DFT results

α-GeSe (space group Pnma), Cr at an interstitial site
functional: r²SCAN+rVV10
distance from the Cr atom to its nearest neighbour, Ge (charge +2): 2.48 Å
distance from the Cr atom to its nearest neighbour, Se (charge +1): 2.49 Å
distance from the Cr atom to its nearest neighbour, Se (charge 0): 2.39 Å